Relaxed structures from a DFT study of SiI2OCH(CH3)2 adsorbed on Si/Ti-terminated C54-TiSi2(131) (axes a < b < c)

They can include metastable forms and reference structures, such as a clean host or a free molecule. Learned potentials proposed many of the starting structures, and made any amorphous part.

A slab (C3H7I2OSi49Ti24), relaxed in rev-vdW-DF2 with the first 36 atoms held:
86
Lattice="11.2998 0 0 -0.3276 9.7828 0 0 0 25" pbc="T T F"
Ti 2.534 0.134 6.02
Si -0.004 1.211 6
Si 8.731 2.317 6.04
Ti 6.192 3.394 6.02
Si 3.653 4.472 6
Si 1.088 5.578 6.04
Ti 9.849 6.655 6.02
Si 7.311 7.733 6
Si 4.746 8.839 6.04
Si 6.667 0.95 6.575
Si 4.103 2.057 6.615
Ti 1.564 3.134 6.596
Si 10.325 4.211 6.575
Si 7.76 5.317 6.615
Ti 5.221 6.395 6.596
Si 2.682 7.472 6.575
Si 0.117 8.578 6.615
Ti 8.879 9.656 6.596
Si 4.083 0.167 8.302
Si 1.518 1.274 8.342
Ti 10.279 2.351 8.322
Si 7.74 3.428 8.302
Si 5.175 4.535 8.342
Ti 2.636 5.612 8.322
Si 0.098 6.689 8.302
Si 8.832 7.796 8.342
Ti 6.294 8.873 8.322
Si 8.189 1.013 8.918
Ti 5.651 2.09 8.898
Si 3.112 3.168 8.878
Si 0.547 4.274 8.918
Ti 9.308 5.351 8.898
Si 6.769 6.428 8.878
Si 4.204 7.535 8.918
Ti 1.666 8.612 8.898
Si 10.427 9.69 8.878
Si 0.525 2.384 10.646
Si 4.179 5.652 10.626
Si 7.827 8.908 10.608
Si 5.591 0.26 10.688
Ti 3.053 1.33 10.679
Si 9.273 3.513 10.682
Ti 6.703 4.595 10.651
Si 1.615 6.771 10.684
Ti 10.366 7.841 10.666
Ti 9.737 1.019 11.194
Si 7.221 2.15 11.191
Ti 2.109 4.296 11.181
Si 10.876 5.402 11.217
Ti 5.745 7.566 11.2
Si 3.241 8.664 11.183
Si 4.619 3.264 11.293
Si 8.266 6.531 11.269
Si 0.632 9.766 11.279
Si 8.283 4.57 12.804
Ti 7.13 0.26 12.879
Si 4.675 1.293 12.92
Ti 3.143 6.791 12.893
Si 0.684 7.765 12.919
Si 9.261 8.953 12.928
Si 1.981 2.486 12.978
Ti 10.741 3.557 12.972
Si 5.636 5.731 12.958
Si 0.007 0.993 13.428
Si 8.707 2.104 13.434
Ti 2.209 9.779 13.443
Si 3.627 4.298 13.495
Si 1.183 5.294 13.514
Si 7.227 7.566 13.5
Si 4.741 8.632 13.525
Ti 6.225 3.277 13.55
Ti 9.843 6.499 13.564
Si 9.971 4.215 15.318
O 9.824 5.934 15.601
H 9.852 8.604 15.608
I 7.248 3.759 16.127
H 8.196 6.904 16.431
C 9.972 8.138 16.598
C 9.264 6.802 16.689
H -0.252 8.022 16.8
I -0.034 3.183 17.249
H 9.547 8.832 17.339
H 8.938 5.202 18.144
C 9.421 6.182 18.061
H 10.48 6.082 18.334
H 8.938 6.855 18.785

A slab (C3H7I2OSi49Ti24), relaxed in rev-vdW-DF2 with the first 36 atoms held:
86
Lattice="11.2998 0 0 -0.3276 9.7828 0 0 0 25" pbc="T T F"
Ti 2.534 0.134 6.02
Si -0.004 1.211 6
Si 8.731 2.317 6.04
Ti 6.192 3.394 6.02
Si 3.653 4.472 6
Si 1.088 5.578 6.04
Ti 9.849 6.655 6.02
Si 7.311 7.733 6
Si 4.746 8.839 6.04
Si 6.667 0.95 6.575
Si 4.103 2.057 6.615
Ti 1.564 3.134 6.596
Si 10.325 4.211 6.575
Si 7.76 5.317 6.615
Ti 5.221 6.395 6.596
Si 2.682 7.472 6.575
Si 0.117 8.578 6.615
Ti 8.879 9.656 6.596
Si 4.083 0.167 8.302
Si 1.518 1.274 8.342
Ti 10.279 2.351 8.322
Si 7.74 3.428 8.302
Si 5.175 4.535 8.342
Ti 2.636 5.612 8.322
Si 0.098 6.689 8.302
Si 8.832 7.796 8.342
Ti 6.294 8.873 8.322
Si 8.189 1.013 8.918
Ti 5.651 2.09 8.898
Si 3.112 3.168 8.878
Si 0.547 4.274 8.918
Ti 9.308 5.351 8.898
Si 6.769 6.428 8.878
Si 4.204 7.535 8.918
Ti 1.666 8.612 8.898
Si 10.427 9.69 8.878
Si 0.528 2.371 10.629
Ti 6.704 4.594 10.646
Si 4.173 5.644 10.627
Si 7.833 8.911 10.626
Si 5.601 0.259 10.692
Ti 3.061 1.32 10.661
Si 9.254 3.516 10.677
Si 1.617 6.773 10.683
Ti 10.362 7.847 10.678
Ti 9.74 1.025 11.223
Si 7.227 2.151 11.207
Ti 2.091 4.29 11.184
Si 10.859 5.412 11.193
Ti 5.741 7.562 11.192
Si 3.244 8.662 11.184
Si 4.62 3.255 11.289
Si 8.264 6.52 11.262
Si 0.639 9.764 11.286
Si 8.298 4.564 12.848
Ti 7.142 0.269 12.899
Si 4.678 1.282 12.903
Ti 10.787 3.53 12.886
Ti 3.159 6.795 12.894
Si 0.68 7.77 12.926
Si 2.013 2.452 12.965
Si 5.654 5.73 12.951
Si 9.284 8.97 12.975
Si 3.621 4.288 13.438
Si 0.043 1.002 13.457
Si 8.7 2.145 13.475
Si 1.211 5.312 13.475
Si 7.238 7.567 13.462
Si 4.766 8.627 13.538
Ti 2.227 9.76 13.45
Ti 6.2 3.284 13.596
Ti 9.827 6.513 13.563
Si 10.886 4.34 15.169
O 10.141 5.881 15.538
H -0.096 8.34 16.095
I 6.37 3.601 16.208
H 8.654 8.126 16.159
H 7.92 6.612 16.777
C 10.087 6.635 16.823
H 0.922 7.029 16.775
C 8.744 7.327 16.913
C -0.026 7.575 16.887
I 0.643 3.585 17.317
H 10.168 5.862 17.602
H 8.644 7.79 17.905
H -0.017 8.089 17.86

A slab (C3H7I2OSi49Ti24), relaxed in rev-vdW-DF2 with the first 36 atoms held:
86
Lattice="11.2998 0 0 -0.3276 9.7828 0 0 0 25" pbc="T T F"
Ti 2.534 0.134 6.02
Si -0.004 1.211 6
Si 8.731 2.317 6.04
Ti 6.192 3.394 6.02
Si 3.653 4.472 6
Si 1.088 5.578 6.04
Ti 9.849 6.655 6.02
Si 7.311 7.733 6
Si 4.746 8.839 6.04
Si 6.667 0.95 6.575
Si 4.103 2.057 6.615
Ti 1.564 3.134 6.596
Si 10.325 4.211 6.575
Si 7.76 5.317 6.615
Ti 5.221 6.395 6.596
Si 2.682 7.472 6.575
Si 0.117 8.578 6.615
Ti 8.879 9.656 6.596
Si 4.083 0.167 8.302
Si 1.518 1.274 8.342
Ti 10.279 2.351 8.322
Si 7.74 3.428 8.302
Si 5.175 4.535 8.342
Ti 2.636 5.612 8.322
Si 0.098 6.689 8.302
Si 8.832 7.796 8.342
Ti 6.294 8.873 8.322
Si 8.189 1.013 8.918
Ti 5.651 2.09 8.898
Si 3.112 3.168 8.878
Si 0.547 4.274 8.918
Ti 9.308 5.351 8.898
Si 6.769 6.428 8.878
Si 4.204 7.535 8.918
Ti 1.666 8.612 8.898
Si 10.427 9.69 8.878
Si 0.512 2.382 10.618
Ti 6.715 4.572 10.635
Si 4.168 5.654 10.609
Si 7.835 8.903 10.625
Si 5.59 0.268 10.697
Ti 3.042 1.335 10.687
Si 9.261 3.505 10.666
Si 1.617 6.784 10.687
Ti 10.36 7.854 10.678
Ti 9.73 1.031 11.225
Si 7.222 2.149 11.208
Ti 2.085 4.298 11.182
Si 10.89 5.405 11.175
Si 3.235 8.675 11.183
Si 4.62 3.265 11.276
Si 8.288 6.487 11.265
Ti 5.74 7.569 11.256
Si 0.618 9.781 11.286
Ti 7.128 0.303 12.897
Ti 10.787 3.528 12.869
Si 8.33 4.544 12.852
Si 5.598 5.652 12.852
Ti 3.155 6.808 12.9
Si 0.689 7.802 12.917
Si 4.672 1.337 12.959
Si 1.967 2.479 12.967
Si 9.324 8.988 13.015
Ti 2.541 0.014 13.447
Si 7.285 7.593 13.397
Si -0.029 1.054 13.516
Si 8.762 2.097 13.536
Ti 6.223 3.308 13.545
Si 3.548 4.316 13.495
Si 1.11 5.356 13.46
Ti 9.876 6.491 13.542
Si 4.679 8.719 13.513
O 9.266 6.402 15.584
Si 7.582 6.755 15.558
H -0.099 4.441 15.991
H 0.575 6.942 16.108
I 6.511 4.411 16.195
H 9.61 3.942 16.64
C 10.465 4.616 16.791
C 10.032 6.066 16.831
C -0.131 7.06 16.946
H 10.79 8.092 16.953
H 9.312 6.225 17.649
I 7.188 8.257 17.552
H 10.938 4.362 17.752
H 0.419 6.88 17.881

A slab (C3H7I2OSi49Ti24), relaxed in rev-vdW-DF2 with the first 36 atoms held:
86
Lattice="11.2998 0 0 -0.3276 9.7828 0 0 0 25" pbc="T T F"
Ti 2.534 0.134 6.02
Si -0.004 1.211 6
Si 8.731 2.317 6.04
Ti 6.192 3.394 6.02
Si 3.653 4.472 6
Si 1.088 5.578 6.04
Ti 9.849 6.655 6.02
Si 7.311 7.733 6
Si 4.746 8.839 6.04
Si 6.667 0.95 6.575
Si 4.103 2.057 6.615
Ti 1.564 3.134 6.596
Si 10.325 4.211 6.575
Si 7.76 5.317 6.615
Ti 5.221 6.395 6.596
Si 2.682 7.472 6.575
Si 0.117 8.578 6.615
Ti 8.879 9.656 6.596
Si 4.083 0.167 8.302
Si 1.518 1.274 8.342
Ti 10.279 2.351 8.322
Si 7.74 3.428 8.302
Si 5.175 4.535 8.342
Ti 2.636 5.612 8.322
Si 0.098 6.689 8.302
Si 8.832 7.796 8.342
Ti 6.294 8.873 8.322
Si 8.189 1.013 8.918
Ti 5.651 2.09 8.898
Si 3.112 3.168 8.878
Si 0.547 4.274 8.918
Ti 9.308 5.351 8.898
Si 6.769 6.428 8.878
Si 4.204 7.535 8.918
Ti 1.666 8.612 8.898
Si 10.427 9.69 8.878
Si 5.628 0.227 10.63
Si 0.497 2.396 10.597
Si 4.176 5.648 10.626
Si 7.845 8.897 10.608
Ti 3.042 1.334 10.7
Si 9.241 3.527 10.694
Ti 6.712 4.593 10.669
Si 1.61 6.791 10.699
Ti 10.363 7.853 10.678
Ti 9.732 1.036 11.186
Si 7.227 2.143 11.196
Ti 2.086 4.297 11.221
Si 10.882 5.412 11.172
Ti 5.759 7.555 11.194
Si 3.247 8.676 11.198
Si 0.943 0.004 11.269
Si 4.629 3.246 11.332
Si 8.271 6.514 11.278
Ti 7.162 0.24 12.863
Si 4.77 1.186 12.863
Ti 10.767 3.548 12.882
Si 8.321 4.531 12.907
Ti 3.149 6.829 12.895
Si 0.693 7.857 12.931
Si 1.869 2.454 12.963
Si 5.671 5.754 13.006
Si 9.305 8.989 12.971
Si 3.642 4.413 13.4
Ti 9.864 6.523 13.449
Si 11.178 1.065 13.506
Si 8.746 2.071 13.508
Si 1.049 5.423 13.479
Si 7.298 7.555 13.509
Si 4.849 8.549 13.546
Ti 2.585 0.047 13.553
Ti 6.149 3.228 13.629
Si 3.568 2.324 14.751
O 3.167 0.708 15.412
H 2.448 7.873 16.074
I 6.599 3.561 16.229
H 0.968 8.858 16.326
H 4.749 8.924 16.571
I 2.551 3.614 16.739
C 1.978 8.641 16.71
C 3.151 0.117 16.763
H 5.158 0.81 17.211
C 4.249 9.66 17.219
H 2.665 0.873 17.402
H 1.876 8.223 17.722
H 4.243 9.267 18.247

A slab (C3H7I2OSi49Ti24), relaxed in rev-vdW-DF2 with the first 36 atoms held:
86
Lattice="11.2998 0 0 -0.3276 9.7828 0 0 0 25" pbc="T T F"
Ti 2.534 0.134 6.02
Si -0.004 1.211 6
Si 8.731 2.317 6.04
Ti 6.192 3.394 6.02
Si 3.653 4.472 6
Si 1.088 5.578 6.04
Ti 9.849 6.655 6.02
Si 7.311 7.733 6
Si 4.746 8.839 6.04
Si 6.667 0.95 6.575
Si 4.103 2.057 6.615
Ti 1.564 3.134 6.596
Si 10.325 4.211 6.575
Si 7.76 5.317 6.615
Ti 5.221 6.395 6.596
Si 2.682 7.472 6.575
Si 0.117 8.578 6.615
Ti 8.879 9.656 6.596
Si 4.083 0.167 8.302
Si 1.518 1.274 8.342
Ti 10.279 2.351 8.322
Si 7.74 3.428 8.302
Si 5.175 4.535 8.342
Ti 2.636 5.612 8.322
Si 0.098 6.689 8.302
Si 8.832 7.796 8.342
Ti 6.294 8.873 8.322
Si 8.189 1.013 8.918
Ti 5.651 2.09 8.898
Si 3.112 3.168 8.878
Si 0.547 4.274 8.918
Ti 9.308 5.351 8.898
Si 6.769 6.428 8.878
Si 4.204 7.535 8.918
Ti 1.666 8.612 8.898
Si 10.427 9.69 8.878
Si 0.519 2.381 10.626
Si 4.17 5.644 10.619
Ti 10.372 7.834 10.637
Si 7.826 8.917 10.612
Si 5.603 0.261 10.686
Ti 3.046 1.33 10.676
Si 9.248 3.529 10.696
Ti 6.699 4.596 10.688
Si 1.618 6.767 10.667
Si 7.221 2.152 11.183
Ti 2.089 4.294 11.218
Si 10.88 5.409 11.206
Ti 5.744 7.56 11.186
Si 3.251 8.662 11.171
Ti 9.725 1.05 11.257
Si 4.603 3.259 11.284
Si 8.276 6.527 11.274
Si 0.644 9.751 11.263
Ti 7.138 0.284 12.904
Si 4.678 1.277 12.915
Ti 10.784 3.562 12.898
Ti 3.145 6.79 12.872
Si 0.692 7.808 12.852
Si 9.265 8.92 12.862
Si 2.001 2.469 12.998
Si 8.33 4.598 12.957
Si 5.623 5.74 12.967
Si -0.033 1.069 13.422
Ti 6.197 3.275 13.445
Si 8.663 2.195 13.512
Si 3.624 4.314 13.511
Si 1.124 5.354 13.533
Ti 9.884 6.568 13.538
Si 7.216 7.574 13.491
Si 4.77 8.606 13.481
Ti 2.23 9.764 13.515
O 2.029 0.017 15.562
Si 0.327 0.255 15.603
H 3.585 9.152 16.008
H 3.795 1.863 16.191
I 10.287 7.647 16.164
C 2.782 9.634 16.593
C 3.567 1.22 17.055
H 2.05 7.715 17.284
H 4.486 1.103 17.649
I 11.029 1.663 17.613
H 2.808 1.714 17.675
C 2.339 8.694 17.692
H 1.502 9.109 18.272
H 3.186 8.542 18.378
